r2SCAN on HSE06 geometries gives Ca on Hf's site next to N on O's site in monoclinic HfO2 (P21/c) (charge -2, spin 1/2, on the O site with 4 Hf at a mean 2.20 Å, about C1 symmetry, nucleus: Hf with 6 O at 2.04 to 2.30 Å and 1 N at 2.14 Å, 2.14 Å from the atom with the most spin) (remark: the isotropic part lacks core polarization) a ¹⁷⁷Hf Fermi contact hyperfine interaction of -22.5 MHz and a ¹⁷⁷Hf dipolar HFC A_dip (A∥ = A_iso + 2A_dip) of 0.94 MHz. PBEsol on HSE06 geometries gives B on Si's site next to P on Si's site in HfSiO4 (I41/amd) (charge -1, spin 1/2, about C1 symmetry, nucleus: Hf with 8 O at 2.11 to 2.27 Å, 3.48 Å from the atom with the most spin) (remark: this charge is never the stable one; the isotropic part lacks core polarization) a ¹⁷⁷Hf Fermi contact hyperfine interaction of -6.03 MHz and a ¹⁷⁷Hf dipolar HFC A_dip (A∥ = A_iso + 2A_dip) of 0.45 MHz. PBEsol on HSE06 geometries gives Al on Hf's site next to N on O's site in HfZrO4 (Pc) (polar orthorhombic phase, Hf and Zr in alternate (001) planes, charge +3, spin 1/2, on the O site with 2 Hf and 1 Zr at a mean 2.11 Å, about C1 symmetry, nucleus: Hf with 7 O at 2.08 to 2.28 Å, 3.03 Å from the atom with the most spin) (remark: the isotropic part lacks core polarization) a ¹⁷⁷Hf Fermi contact hyperfine interaction of 5.98 MHz and a ¹⁷⁷Hf dipolar HFC A_dip (A∥ = A_iso + 2A_dip) of 0.88 MHz.